DFT results

Task: estimate the PBEsol+D3(BJ) result for cubic SrF2.
Answer: electron effective mass m* 0.51 m_e